At the HSE06 on r2SCAN geometries level, an O atom (bonded to 1 In and 2 Ga at 1.87 to 2.19 Å) in non-crystalline In-Ga oxide of metal composition In:Ga = 3:1 (defect-free, quenched sample 3) (remark: such values missed their lab check; a learned potential made the glass) shows a ¹⁷O quadrupole coupling constant (C_Q) of -4.13 MHz.
At the HSE06 on r2SCAN geometries level, an O atom (bonded to 2 In and 1 Zn; to 2 In and 2 Zn without the defect; 2.22 Å from the defect) at an O vacancy (charge +2; the missing O was bonded to 3 In and 1 Zn; nearest metals In at 2.0 Å, In at 2.2 Å, In at 2.6 Å, Zn at 2.8 Å and Zn at 2.9 Å) in non-crystalline In-Zn oxide of metal composition In:Zn = 1:3 (remark: such values missed their lab check; a learned potential made the glass; includes a lasting rearrangement of the glass) shows a ¹⁷O quadrupole coupling constant (C_Q) of 2.90 MHz.
At the LAK on r2SCAN geometries level, an O atom (bonded to 1 In, 2 Ga and 1 Zn; 2.98 Å from the defect) at interstitial H (charge -1; as H on metal; nearest metals Zn at 1.6 Å, Zn at 2.0 Å, Ga at 2.5 Å, In at 3.2 Å and In at 3.2 Å) in amorphous indium gallium zinc oxide with an atomic ratio of In:Ga:Zn = 4:2:3 (remark: such values missed their lab check; a learned potential made the glass; usually not the lowest form at this charge) shows a ¹⁷O quadrupole coupling constant (C_Q) of 2.92 MHz.
According to LAK on r2SCAN geometries, an O atom (bonded to 4 Zn; 2.76 Å from the defect) at an O vacancy holding one H (charge +1; as H on metal; the missing O was bonded to 1 In and 4 Zn; nearest metals Zn at 1.8 Å, Zn at 2.2 Å, In at 2.2 Å, Zn at 2.6 Å and Zn at 2.7 Å) in non-crystalline In-Zn oxide of metal composition In:Zn = 1:5 (remark: such values missed their lab check; a learned potential made the glass) has a ¹⁷O quadrupole coupling constant (C_Q) of 1.88 MHz.
At the HSE06 on r2SCAN geometries level, an O atom (bonded to 2 In and 2 Ga at 1.92 to 2.26 Å) in non-crystalline In-Ga oxide of metal composition In:Ga = 2:1 (defect-free, quenched sample 2) (remark: such values missed their lab check; a learned potential made the glass) shows a ¹⁷O quadrupole coupling constant (C_Q) of 1.83 MHz.
At the LAK on r2SCAN geometries level, an O atom (bonded to 1 In and 2 Ga at 1.82 to 2.15 Å) in reduced-density amorphous InGaZnO4 (ρ = 5.53 g cm⁻³) (defect-free, quenched sample 6) (remark: such values missed their lab check; a learned potential made the glass) shows a ¹⁷O quadrupole coupling constant (C_Q) of 4.99 MHz.
According to LAK on r2SCAN geometries, an O atom (neighbours Zn at 1.85 Å (which has 4 O), In at 2.13 Å (6 O), In at 2.19 Å (6 O); 3.82 Å from the defect) at an O vacancy (charge 0; the missing O was bonded to 4 In; nearest metals In at 1.7 Å, In at 2.2 Å, In at 2.3 Å, In at 2.6 Å and Zn at 3.1 Å) in non-crystalline In-Zn oxide of metal composition In:Zn = 1:1 (remark: such values missed their lab check; a learned potential made the glass; includes a lasting rearrangement of the glass) has a ¹⁷O quadrupole coupling constant (C_Q) of 2.22 MHz and a η_Q of 0.40.
At the LAK on r2SCAN geometries level, an O atom (bonded to 2 Ga and 1 Zn at 1.83 to 2.01 Å) in amorphous indium gallium zinc oxide with an atomic ratio of In:Ga:Zn = 1:3:2 (defect-free, quenched sample 4) (remark: such values missed their lab check; a learned potential made the glass) shows a ¹⁷O quadrupole coupling constant (C_Q) of 3.35 MHz.
At the r2SCAN with semicore states level, an O atom (bonded to 4 Ga at 1.91 to 2.24 Å) in amorphous form of Ga2O3 (defect-free, quenched sample 4) (remark: such values missed their lab check; a learned potential made the glass) shows a ¹⁷O quadrupole coupling constant (C_Q) of 1.15 MHz.
At the r2SCAN with semicore states level, an O atom (bonded to 2 In and 2 Ga at 1.85 to 2.43 Å) in amorphous indium gallium zinc oxide with an atomic ratio of In:Ga:Zn = 2:1:1 (defect-free, quenched sample 7) (remark: such values missed their lab check; a learned potential made the glass) shows a ¹⁷O quadrupole coupling constant (C_Q) of -3.31 MHz.
At the r2SCAN level, an O atom (bonded to 2 In and 2 Zn; 3.13 Å from the defect) at interstitial H (charge +1; as a hydroxyl; nearest metals Zn at 2.5 Å, Zn at 2.5 Å, In at 2.7 Å, Zn at 2.7 Å and In at 3.0 Å) in amorphous indium gallium zinc oxide with an atomic ratio of In:Ga:Zn = 2:1:3 (remark: such values missed their lab check; a learned potential made the glass; the sign means little, as η is near 1) shows a ¹⁷O quadrupole coupling constant (C_Q) of 1.16 MHz and a η_Q of 0.98.
According to HSE06 on r2SCAN geometries, an O atom (bonded to 2 In and 2 Zn; 3.12 Å from the defect) at an O vacancy (charge 0; the missing O was bonded to 1 Ga and 2 Zn; nearest metals Ga at 1.6 Å, Zn at 1.7 Å, Zn at 1.7 Å, Zn at 3.0 Å and Zn at 3.2 Å) in amorphous indium gallium zinc oxide with an atomic ratio of In:Ga:Zn = 5:1:3 (remark: such values missed their lab check; a learned potential made the glass) has a ¹⁷O quadrupole coupling constant (C_Q) of 4.07 MHz.
According to r2SCAN with semicore states, an O atom (bonded to 1 In and 2 Zn at 1.88 to 2.08 Å) in amorphous In-Ga-Zn oxide (In:Ga:Zn = 1:1:2) (defect-free, quenched sample 3) (remark: such values missed their lab check; a learned potential made the glass) has a ¹⁷O quadrupole coupling constant (C_Q) of 4.40 MHz.
At the LAK on r2SCAN geometries level, an O atom (bonded to 3 In and 1 Zn at 1.88 to 2.33 Å) in amorphous In-Zn oxide (In:Zn = 5:1) (defect-free, quenched sample 1) (remark: such values missed their lab check; a learned potential made the glass) shows a ¹⁷O quadrupole coupling constant (C_Q) of 3.38 MHz.
At the LAK on r2SCAN geometries level, an O atom (bonded to 2 Ga and 1 Zn; 2.75 Å from the defect) (the lower in coupling of 2 such) at interstitial H (charge -1; as H on metal; nearest metals Ga at 1.6 Å, Zn at 1.8 Å, Ga at 2.9 Å, Ga at 3.2 Å and Zn at 3.2 Å) in non-crystalline Ga-Zn oxide of metal composition Ga:Zn = 2:1 (remark: such values missed their lab check; a learned potential made the glass; usually not the lowest form at this charge; includes a lasting rearrangement of the glass) shows a ¹⁷O quadrupole coupling constant (C_Q) of 4.06 MHz.
According to r2SCAN with semicore states, an O atom (bonded to 2 In and 2 Ga at 1.93 to 2.30 Å) in amorphous In-Ga-Zn oxide (In:Ga:Zn = 3:1:1) (defect-free, quenched sample 3) (remark: such values missed their lab check; a learned potential made the glass) has a ¹⁷O quadrupole coupling constant (C_Q) of -2.13 MHz.
At the LAK on r2SCAN geometries level, an O atom (bonded to 2 In and 2 Ga; 3.15 Å from the defect) at interstitial H (charge +1; as a hydroxyl; nearest metals Ga at 2.4 Å, Ga at 2.5 Å, In at 2.6 Å, In at 2.9 Å and In at 3.1 Å) in non-crystalline In-Ga oxide of metal composition In:Ga = 1:2 (remark: such values missed their lab check; a learned potential made the glass) shows a ¹⁷O quadrupole coupling constant (C_Q) of -2.87 MHz.
At the r2SCAN level, an O atom (bonded to 3 Ga; 3.02 Å from the defect) at an O vacancy (charge 0; the missing O was bonded to 3 Ga; nearest metals Ga at 1.5 Å, Ga at 1.6 Å, Ga at 2.2 Å, Ga at 3.4 Å and Ga at 3.7 Å) in non-crystalline Ga-Zn oxide of metal composition Ga:Zn = 5:1 (remark: such values missed their lab check; a learned potential made the glass) shows a ¹⁷O quadrupole coupling constant (C_Q) of 4.88 MHz and a η_Q of 0.60.
At the HSE06 on r2SCAN geometries level, an O atom (bonded to 3 Ga; 2.93 Å from the defect) at interstitial H (charge +1; as a hydroxyl; nearest metals Ga at 2.4 Å, In at 2.6 Å, In at 2.7 Å, In at 2.9 Å and In at 3.0 Å) in amorphous indium gallium zinc oxide with an atomic ratio of In:Ga:Zn = 1:2:1 (remark: such values missed their lab check; a learned potential made the glass) shows a ¹⁷O quadrupole coupling constant (C_Q) of 5.77 MHz.
According to LAK on r2SCAN geometries, an O atom (bonded to 2 In and 1 Ga; 3.57 Å from the defect) at an O vacancy holding one H (charge +1; as H on metal; the missing O was bonded to 4 In; nearest metals In at 2.0 Å, In at 2.3 Å, In at 2.4 Å, In at 2.4 Å and In at 3.4 Å) in amorphous indium gallium zinc oxide with an atomic ratio of In:Ga:Zn = 3:1:2 (remark: such values missed their lab check; a learned potential made the glass; the structure isn't a minimum in HSE06; includes a lasting rearrangement of the glass) has a ¹⁷O quadrupole coupling constant (C_Q) of 4.59 MHz.
According to LAK on r2SCAN geometries, an O atom (bonded to 3 In and 1 Zn; 3.24 Å from the defect) at interstitial H (charge -1; as H on metal; nearest metals In at 1.8 Å, In at 2.1 Å, Ga at 2.9 Å, In at 3.6 Å and In at 3.7 Å) in amorphous indium gallium zinc oxide with an atomic ratio of In:Ga:Zn = 10:1:1 (remark: such values missed their lab check; a learned potential made the glass; usually not the lowest form at this charge) has a ¹⁷O quadrupole coupling constant (C_Q) of 2.78 MHz.
According to LAK on r2SCAN geometries, an O atom (bonded to 1 Ga and 2 Zn at 1.80 to 1.94 Å) (the higher in coupling of 2 such) in non-crystalline Ga-Zn oxide of metal composition Ga:Zn = 1:2 (defect-free, quenched sample 2) (remark: such values missed their lab check; a learned potential made the glass) has a ¹⁷O quadrupole coupling constant (C_Q) of 4.91 MHz.
According to LAK on r2SCAN geometries, an O atom (bonded to 2 In and 1 Ga; 2.82 Å from the defect) at an O vacancy (charge 0; the missing O was bonded to 3 Ga; nearest metals Ga at 1.5 Å, Ga at 1.7 Å, Ga at 2.5 Å, In at 3.0 Å and Ga at 3.3 Å) in non-crystalline In-Ga oxide of metal composition In:Ga = 1:1 (remark: such values missed their lab check; a learned potential made the glass; the sign means little, as η is near 1) has a ¹⁷O quadrupole coupling constant (C_Q) of -4.46 MHz.
According to r2SCAN, an O atom (neighbours Ga at 1.92 Å (which has 4 O), In at 2.15 Å (6 O), In at 2.36 Å (6 O), In at 2.39 Å (6 O); 2.35 Å from the defect) at interstitial H (charge -1; as H on metal; nearest metals Ga at 1.5 Å, Ga at 2.5 Å, In at 2.6 Å, In at 3.0 Å and In at 3.1 Å) in amorphous indium gallium zinc oxide with an atomic ratio of In:Ga:Zn = 2:2:1 (remark: such values missed their lab check; a learned potential made the glass; usually not the lowest form at this charge; includes a lasting rearrangement of the glass) has a ¹⁷O quadrupole coupling constant (C_Q) of 3.14 MHz and a η_Q of 0.73.